Simulation summary

We ran DFT-PBEsol on a Hf5NbN6(1 0 0) slab in C2/m (9.5 Å film) and found that its density of states within about 0.2 eV of the Fermi level is 0.501 states/eV per atom.

We ran SevenNet-l3i5+D3(BJ) (machine-learned potential) on CsRbNaScF6 in F-43m and found that its formation energy is -3.4 eV/atom.